DFT results

[harmonic transition-state theory on RPBE//rev-vdW-DF2] splitting of Ti(HBr)(NH2)Br* into Ti(NH2)Br* + HBr* on the mixed nitrogen/titanium-terminated TiN(100) surface (remark: freeing the products takes more than this barrier; a reactant or product has no intact minimum): log10 of the forward rate constant in s⁻¹ (200 °C) = 12.1, log10 of the forward rate constant in s⁻¹ (300 °C) = 12.3, log10 of the forward rate constant in s⁻¹ (400 °C) = 12.4
[harmonic transition-state theory on RPBE//rev-vdW-DF2] reaction Mo(PhEt)2* → Mo(cyclo[C(CHCH3)CHCHCHCHCH])(PhEt)* + H* on Mo(110) precovered with 9.1 O per nm², 1.75 nm² cell, PhEt: ethylbenzene (remark: includes a transfer of charge that depends on the cell, and is probably overstated): log10 of the forward rate constant in s⁻¹ (200 °C) = -7.7, log10 of the forward rate constant in s⁻¹ (300 °C) = -4.1, log10 of the forward rate constant in s⁻¹ (400 °C) = -1.6
[LAK on r²SCAN geometries] low-density amorphous InGaZnO4 (5.24 g/cm³), metal atom (of those within 4 Å) whose 1s level changes most at an O vacancy (charge +2) (remark: such values missed their lab check; a learned potential made the glass; some sites include a lasting rearrangement of the glass): size of the quadrupole coupling C_Q of ⁷¹Ga (mean over 7 sites where that is Ga) = 32.4 MHz, size of the quadrupole coupling C_Q of ⁷¹Ga (lowest of 7 sites where that is Ga) = 6.6 MHz, size of the quadrupole coupling C_Q of ⁷¹Ga (highest of 7 sites where that is Ga) = 61.9 MHz, scatter (1σ) of the size of the quadrupole coupling C_Q of ⁷¹Ga (over 7 sites where that is Ga) = 21.3 MHz
[RPBE//rev-vdW-DF2] the reaction Ru(acac)2(CO)2(g) + 25 O3(g) → Ru(s) + 12 CO2(g) + 25 O2(g) + 7 H2O(g), acac: acetylacetonate (remark: this method missed its lab check, putting depositions too far uphill): electronic reaction energy = -88.26 eV, reaction free energy with each gas at 1 bar (200 °C) = -100.22 eV, reaction free energy with each gas at 1 bar (300 °C) = -102.77 eV, reaction free energy with each gas at 1 bar (400 °C) = -105.27 eV
[r²SCAN+rVV10//rev-vdW-DF2] decomposition of chemisorbed or physisorbed CH3C(CH)OH to surface-bound CH3C(CH)O and H on Ni/Si-terminated NiSi(111) (remark: not checked against measurements): reaction energy (each species adsorbed separately) = -1.33 eV
[HSE06 on r²SCAN geometries] amorphous In-Ga-Zn oxide (In:Ga:Zn = 4:2:3), Zn atom (bonded to 5 O; 3.26 Å from the defect) at interstitial H (charge +1; as a hydroxyl; nearest metals Ga at 2.5 Å, In at 2.5 Å, In at 2.6 Å, Ga at 2.7 Å and In at 2.8 Å) (remark: such values missed their lab check; a learned potential made the glass; the sign means little, as η is near 1): quadrupole coupling C_Q of ⁶⁷Zn = 13.1 MHz
[r²SCAN+rVV10] Ta in place of Hf paired with N in place of O at the 180° domain wall on (010) in polar orthorhombic (Pca21) HfO2, with the tetragonal pattern reversed and the polar layers in register, which is locally Pbca, charge 0, defect at (0, 0, 0) and (0.25, -0.25, 0.25) of the non-polar parent's cell, 3-fold O site, one defect per 53 Å² of wall, wall moving with oxygen crossing the cation plane (remark: not checked against measurements): barrier for the wall to step through the defect (easier direction) = 0.835 eV, barrier for the wall to step through the defect (harder direction) = 0.937 eV, highest overall climb for the wall to pass the defect (easier direction) = 0.911 eV, highest overall climb for the wall to pass the defect (harder direction) = 0.937 eV, barrier for the same area of wall without the defect = 0.826 eV
[unimolecular rate theory on PBE0-D3(BJ)] gaseous SiCl2(CH3)2, 10 Pa diluted in 100 Pa N2 (remark: the same calculation in ωB97M-V missed its lab check on main-group rates; faster routes may be missing): log10 of the total one-step unimolecular decomposition rate in s⁻¹ (100 °C) = -29.9, log10 of the total one-step unimolecular decomposition rate in s⁻¹ (200 °C) = -20.7, log10 of the total one-step unimolecular decomposition rate in s⁻¹ (300 °C) = -14.6, log10 of the total one-step unimolecular decomposition rate in s⁻¹ (400 °C) = -10.1, temperature at which the total one-step unimolecular decomposition rate reaches 0.01 s⁻¹ = 675 °C
[r²SCAN+rVV10 on rescaled rev-vdW-DF2 geometries] single As dopant replacing a host atom 4.6 Å under the W(100) surface (remark: the same calculation in rev-vdW-DF2 missed its lab check on pure metals): substitution energy (As taken from gaseous AsH3 minus 3/2 H2, W returned to solid W) = 1.62 eV
[LAK on r²SCAN geometries] non-crystalline In–Ga–Zn oxide with [In]:[Ga]:[Zn] = 2:2:1, O atom (bonded to 3 In and 1 Ga; 2.94 Å from the defect) at interstitial H (charge -1; as a hydroxyl; nearest metals In at 2.6 Å, In at 2.8 Å, In at 2.9 Å, Ga at 3.0 Å and In at 3.1 Å) (remark: such values missed their lab check; a learned potential made the glass; the structure isn't a minimum in HSE06; metals trap two of the electrons, and in HSE06 such forms are almost never as stable as charge +1; includes a lasting rearrangement of the glass): quadrupole coupling C_Q of ¹⁷O = 1.37 MHz
[r²SCAN on r²SCAN+rVV10 geometries] dried amorphous SiO2, with strained, exposed Si and 1.4 free OH per nm², Si atom (bonded to O and 3 C) of intact adsorbed SiMe3(OMe), coverage 0.69 per nm² (remark: one small patch, and a learned potential made the glass; the surface is metastable, as it has a lower form): Bader charge of Si (ground state) = 2.87 e, Bader charge of Si (with the core hole, counting its charge) = 2.07 e, adsorbate's gain of Bader electrons with the core hole (which overstates the charge transfer) = 0.09
[scalar-relativistic PBE0] pair of neutral V and Au atoms in vacuum, lowest potential curve found, separated-atom asymptote set to zero (remark: not checked against measurements): interaction energy (1.3 Å apart) = 39.07 eV, interaction energy (1.4 Å apart) = 24.86 eV, interaction energy (1.5 Å apart) = 15.61 eV, interaction energy (1.6 Å apart) = 9.381 eV, interaction energy (1.8 Å apart) = 2.473 eV, interaction energy (2 Å apart) = -0.593 eV